Simulation summary

We ran DD-r²SCANH with spin-orbit coupling on BaCaZnP2 (space group Cmc21) and found that its DD-r²SCANH direct–fundamental gap difference E_g,dir − E_g is 0.14 eV.
We ran DD-r²SCANH with spin-orbit coupling on MoMg₃N₄ (space group Pmn2₁) and found that its DD-r²SCANH direct–fundamental gap difference E_g,dir − E_g is 0.07 eV.
We ran DD-r²SCANH with spin-orbit coupling on GaSr₆N₅ (space group P6₃/mcm) and found that its DD-r²SCANH direct–fundamental gap difference E_g,dir − E_g is 0.00 eV.
We ran DD-r²SCANH with spin-orbit coupling on NaLiHfO3 (space group C2/c) and found that its DD-r²SCANH direct–fundamental gap difference E_g,dir − E_g is 0.13 eV.
We ran DD-r²SCANH with spin-orbit coupling on Nb₃Li₃TeO₁₂ (space group P1) and found that its DD-r²SCANH direct–fundamental gap difference E_g,dir − E_g is 0.03 eV.
We ran DD-r²SCANH on rhombohedral Al₄C₃ (space group R3̄m) and found that its DD-r²SCANH direct–fundamental gap difference E_g,dir − E_g is 0.73 eV.
When InSmS₃ (space group Pmc2₁) is calculated with DD-r²SCANH (remark: 4f levels left out), the DD-r²SCANH direct–fundamental gap difference E_g,dir − E_g is 0.12 eV.
We ran DD-r²SCANH with spin-orbit coupling on CaZrB₂O₆ (space group R3̄) and found that its DD-r²SCANH direct–fundamental gap difference E_g,dir − E_g is 0.00 eV.
When Cd₂MgO₃ (space group Cmcm) is calculated with DD-r²SCANH with spin-orbit coupling, the DD-r²SCANH direct–fundamental gap difference E_g,dir − E_g is 0.84 eV.
When claudetite II (As₂O₃) (space group P2₁/c) is calculated with DD-r²SCANH with spin-orbit coupling, the DD-r²SCANH direct–fundamental gap difference E_g,dir − E_g is 0.29 eV.
When Ca3La2Ge3O12 (space group Ia-3d) is calculated with DD-r²SCANH with spin-orbit coupling, the DD-r²SCANH direct–fundamental gap difference E_g,dir − E_g is 0.00 eV.
When MoYB₄ (space group Pbam) is calculated with DD-r²SCANH with spin-orbit coupling, the DD-r²SCANH direct–fundamental gap difference E_g,dir − E_g is 0.13 eV.
We ran DD-r²SCANH with spin-orbit coupling on ternary skutterudite Ge₃Ir₂Se₃ (space group R3̄) and found that its DD-r²SCANH direct–fundamental gap difference E_g,dir − E_g is 0.00 eV.
When Sn₃SrS₄ (space group R3̄m) is calculated with DD-r²SCANH with spin-orbit coupling, the DD-r²SCANH direct–fundamental gap difference E_g,dir − E_g is 0.00 eV.
We ran DD-r²SCANH with spin-orbit coupling on Mg₄Se₃S (space group Pmm2) and found that its DD-r²SCANH direct–fundamental gap difference E_g,dir − E_g is 0.00 eV.
When WSc₂O₆ (space group P4₂/mnm) is calculated with DD-r²SCANH with spin-orbit coupling, the DD-r²SCANH direct–fundamental gap difference E_g,dir − E_g is 0.00 eV.
When BaSrLuBiO6 (space group Pc) is calculated with DD-r²SCANH with spin-orbit coupling, the DD-r²SCANH direct–fundamental gap difference E_g,dir − E_g is 0.27 eV.
When BaTiO3 (space group Amm2) is calculated with DD-r²SCANH with spin-orbit coupling, the DD-r²SCANH direct–fundamental gap difference E_g,dir − E_g is 0.41 eV.
We ran DD-r²SCANH with spin-orbit coupling on ZnCa₅O₆ (space group C2/m) and found that its DD-r²SCANH direct–fundamental gap difference E_g,dir − E_g is 0.00 eV.
When CaTe₃O₈ (space group C2/c) is calculated with DD-r²SCANH with spin-orbit coupling, the DD-r²SCANH direct–fundamental gap difference E_g,dir − E_g is 0.09 eV.
When Ag3CuS2 (space group I41/a) is calculated with DD-r²SCANH with spin-orbit coupling, the DD-r²SCANH direct–fundamental gap difference E_g,dir − E_g is 0.00 eV.
We ran DD-r²SCANH with spin-orbit coupling on TiY₂O₅ (space group Pnma) and found that its DD-r²SCANH direct–fundamental gap difference E_g,dir − E_g is 0.00 eV.
When NbTiBi₃O₉ (space group P2₁) is calculated with DD-r²SCANH with spin-orbit coupling, the DD-r²SCANH direct–fundamental gap difference E_g,dir − E_g is 0.20 eV.
When ZnCu₂SiSe₃S (space group Cm) is calculated with DD-r²SCANH with spin-orbit coupling, the DD-r²SCANH direct–fundamental gap difference E_g,dir − E_g is 0.00 eV.